DFT results

When NiTaB in #164 is calculated with DFT (r2SCAN), the ρ_calc is 11.84 g/cm3, the formation energy ΔE_cp relative to the most competing phases is 396 meV/atom, the cohesive energy is 6.54 eV atom⁻¹ and the total DOS at the Fermi energy is 0.54 per eV per atom.

When Ta6C2N in P-31m is calculated with DFT (r2SCAN), the ρ_calc is 15.26 g/cm3, the formation energy ΔE_cp relative to the most competing phases is 12 meV/atom, the cohesive energy is 8.33 eV atom⁻¹ and the total DOS at the Fermi energy is 0.28 per eV per atom.

When Ta5N9H2 in #12 is calculated with DFT (r2SCAN), the ρ_calc is 9.17 g/cm3, the formation energy ΔE_cp relative to the most competing phases is 27 meV/atom and the cohesive energy is 6.56 eV atom⁻¹.

When Hf2BiYO8 in #3 is calculated with DFT (PBEsol), the ρ_calc is 8.47 g/cm3 and the formation energy ΔE_cp relative to the most competing phases is 52 meV/atom.

When Mo3N2 in R-3m is calculated with rev-vdW-DF2, the ρ_calc is 9.36 g/cm3, the formation energy ΔE_cp relative to the most competing phases is 8 meV/atom and the total DOS at the Fermi energy is 0.55 per eV per atom.

We ran DFT (r2SCAN) on Co2BeSi in Fm-3m and found that its ρ_calc is 6.86 g/cm3, its formation energy ΔE_cp relative to the most competing phases is -53 meV/atom, its cohesive energy is 4.96 eV atom⁻¹ and its total DOS at the Fermi energy is 0.28 per eV per atom.

When ZnSbP in #76 is calculated with DFT (r2SCAN), the ρ_calc is 4.83 g/cm3, the formation energy ΔE_cp relative to the most competing phases is 95 meV/atom and the cohesive energy is 2.59 eV atom⁻¹.

When Al4Hf5 in #193 is calculated with DFT (r2SCAN), the ρ_calc is 9.66 g/cm3, the formation energy ΔE_cp relative to the most competing phases is 83 meV/atom, the cohesive energy is 5.50 eV atom⁻¹ and the total DOS at the Fermi energy is 0.70 per eV per atom.

When Hf2Si in I4/mcm is calculated with DFT (r2SCAN), the ρ_calc is 11.50 g/cm3, the formation energy ΔE_cp relative to the most competing phases is -75 meV/atom, the cohesive energy is 6.59 eV atom⁻¹ and the total DOS at the Fermi energy is 0.38 per eV per atom. In experiments on it, the density is 11.49 g/cm³ (Al2Cu type).

We ran DFT (r2SCAN) on HfPaN2 in #123 and found that its ρ_calc is 13.47 g/cm3, its formation energy ΔE_cp relative to the most competing phases is 126 meV/atom, its cohesive energy is 7.31 eV atom⁻¹ and its total DOS at the Fermi energy is 0.43 per eV per atom.

We ran DFT (r2SCAN) on V5B6 in #65 and found that its ρ_calc is 5.60 g/cm3, its formation energy ΔE_cp relative to the most competing phases is 6 meV/atom and its total DOS at the Fermi energy is 0.36 per eV per atom.

When MgVO2 in I41/amd is calculated with DFT (r2SCAN), the ρ_calc is 4.63 g/cm3, the formation energy ΔE_cp relative to the most competing phases is 32 meV/atom and the cohesive energy is 5.60 eV atom⁻¹.